Within rSCAN, Zr6NbN7 (R-3m, rhombohedral) (ε_biax = -1.5% in the (0001) plane) is found to have a DOS within ~0.4 eV of E_F of 0.316 states/eV per atom.

Nb2Re2Se7Te (Pm, monoclinic) was studied in revTPSS, where its DOS within ~0.4 eV of E_F equals 0.517 states/eV per atom.

Within SCAN, BaSr2Nb3O9 (P4/mmm, tetragonal) (+2.4% biaxial strain in (110), no Poisson relaxation) is found to have a DOS within ~0.4 eV of E_F of 0.261 states/eV per atom.

Within DFT-LDA, Sr2NiWO6 (P4/mcc) (remark: not the ground state; doubtful: the average over energy may be far from the value at the Fermi level itself, and can even change the other way) is found to have a DOS within ~0.4 eV of E_F of 0.293 states/eV per atom.

WMoTe4 (P2_1/m, monoclinic) was studied in optB88-vdW, where its DOS within ~0.4 eV of E_F equals 0.328 states/eV per atom.

Ru2Si (Pnma, orthorhombic) (using the Co2Si cell parameters) was studied in DFT (PBE), where its DOS within ~0.4 eV of E_F equals 0.556 states/eV per atom.

Within DFT (PBE), W3VS4Te4 (P3m1) is found to have a DOS within ~0.4 eV of E_F of 0.192 states/eV per atom, a spin polarization near E_F of -30.42 % and a largest local magnetic moment (spin contribution) of 0.889 Bohr magnetons.

Ti4Pt3CoSi8 (Pm, monoclinic) was studied in BLYP, where its DOS within ~0.4 eV of E_F equals 0.624 states/eV per atom.

Within RPBE, Ir5B4 (P6_3/mmc, hexagonal) is found to have a DOS within ~0.4 eV of E_F of 0.396 states/eV per atom.

Within DFT (PBEsol), Ga (R-3m, rhombohedral) is found to have a DOS within ~0.4 eV of E_F of 0.273 states/eV per atom.

Within DFT (PBE), WNbO4 (P-42_1m, tetragonal) is found to have a DOS within ~0.4 eV of E_F of 0.384 states/eV per atom.

AuCuSn2 (P-3m1) (+1.5% biaxial strain in the (0001) plane) was studied in DFT (PBEsol), where its DOS within ~0.4 eV of E_F equals 0.337 states/eV per atom, its strain-induced change in total energy equals 4.215 meV/atom and its average in-plane stress (σ_xx + σ_yy)/2 (tensile > 0) equals 2.400 GPa.

Within PBE+D3(BJ), Pt4Se5Te3 (P3m1, trigonal) (+3% uniaxial deformation along [1-100], cell otherwise fixed) is found to have a DOS within ~0.4 eV of E_F of 0.332 states/eV per atom, a strain-induced change in total energy of 10.06 meV/atom and a tension-positive uniaxial stress of 4.977 GPa.

Within r2SCAN meta-GGA, In10GaSn (C2, monoclinic) (ε_biax = +1.2% in the (001) plane) is found to have a DOS within ~0.4 eV of E_F of 0.461 states/eV per atom.

Li2SrTa2S7 (I4/mmm, tetragonal) was studied in DFT (PBE) (remark: doubtful), where its DOS within ~0.4 eV of E_F equals 0.155 states/eV per atom.

Within rev-vdW-DF2, Sn4TiS2Se8 (P-3m1, trigonal) (at 6 gigapascals) is found to have a DOS within ~0.4 eV of E_F of 0.184 states/eV per atom.

Within PBE+D3(BJ), TaS2 (P6_3mc, hexagonal) (remark: doubtful) is found to have a DOS within ~0.4 eV of E_F of 0.619 states/eV per atom.

Within DFT (PBE), pyrite-type OsSe2 (ε_biax = -1.2% in the (001) plane) is found to have a DOS within ~0.4 eV of E_F of 0.081 states/eV per atom.

Within DFT (PBEsol), WSiC2 (P3m1, trigonal) (P3m1-type order, 25% pairs of dissimilar atoms) is found to have a DOS within ~0.4 eV of E_F of 0.360 states/eV per atom and an energy relative to the P63mc ordering of -97.81 meV/atom.

V3AlC2 (P6_3/mmc, hexagonal) (using the Mo3AlC2 cell parameters) was studied in DFT-LDA, where its DOS within ~0.4 eV of E_F equals 0.716 states/eV per atom.

Pb2SnNb3O9 (P4/mmm, tetragonal) ([001]–[100] shear strain: +3%) was studied in WC, where its DOS within ~0.4 eV of E_F equals 0.340 states/eV per atom.

Within RPBE, KFe2S6 (Fd-3m) (at 8 GPa) (remark: not the ground state) is found to have a DOS within ~0.4 eV of E_F of 0.734 states/eV per atom, a spin polarization near E_F of -23.96 % and a largest local magnetic moment (spin contribution) of 1.290 Bohr magnetons.

Within r2SCAN meta-GGA, TaNbW2S4Se4 (P-6m2, hexagonal) (+1.6% biaxial strain in (0001), no Poisson relaxation) is found to have a DOS within ~0.4 eV of E_F of 0.395 states/eV per atom.

Ru2Co2NiSi10 (R3m, rhombohedral) (+3% biaxial strain in (0001), no Poisson relaxation) was studied in DFT (PBEsol), where its DOS within ~0.4 eV of E_F equals 0.404 states/eV per atom, its strain-induced change in total energy equals 28.38 meV/atom and its average in-plane stress (σ_xx + σ_yy)/2 (tensile > 0) equals 10.40 GPa.